First-principles data

We ran r2SCAN ΔSCF on r2SCAN+rVV10 geometries on a surface Al atom (bonded to 5 O, and to N of the adsorbate; 0.9 Å below the adsorbate-free surface's top heavy atom) beside reacted SiMe3(NMe2) (split into C4H12NSi (on Al and O) and CH3 (on Al)) on bare amorphous Al2O3 substrate (surface coverage 0.90 nm⁻²) (remark: its lab check passed, but had no case like this; one small patch, and a learned potential made the glass; other products may be lower) and found that its Al 2p3/2 binding energy shift relative to the substrate peak is 0.22 eV, its initial-state contribution to the Al 2p3/2 core-level shift relative to the substrate peak is 0.26 eV and its relaxation contribution to the Al 2p3/2 chemical shift with respect to the substrate peak is -0.04 eV.
We ran r2SCAN ΔSCF on r2SCAN+rVV10 geometries on a surface Al atom (bonded to F and 3 N; 1.7 Å below the adsorbate-free surface's top heavy atom; one of 3 alike) beside intact adsorbed SiMe3(NMe2) on AlN(0001) with 3/4 ML of F (1 ML = one per top-layer Al atom) (surface coverage 1.00 nm⁻²) (remark: its lab check passed, but had no case like this; the slab has an unscreened polarization field; the slab's own field lowers the top's lines by roughly 0.55 eV against the substrate's; a bond of the surface opens) and found that its Al 2p3/2 binding energy shift relative to the substrate peak is -0.45 eV and its initial-state contribution to the Al 2p3/2 core-level shift relative to the substrate peak is -0.83 eV.
We ran r2SCAN ΔSCF on r2SCAN+rVV10 geometries on an Al atom (bonded to 3 C, and to O of the surface) of intact adsorbed AlEt3 on bare m-HfO2(001) surface (surface coverage 0.95 nm⁻²) (remark: not checked against measurements; the surface is metastable, as it has a lower form; at best metastable, as a reacted form is lower) and found that its Al 2p3/2 CLS (reference: Al coordinated to 3 C in a free Et3Al molecule) is -0.84 eV, its initial-state part of the Al 2p3/2 shift (relative to Al bonded to 3 C in gaseous AlEt3) is 0.44 eV and its final-state (screening) part of the Al 2p3/2 shift (relative to Al bonded to 3 C in gaseous AlEt3) is -1.28 eV.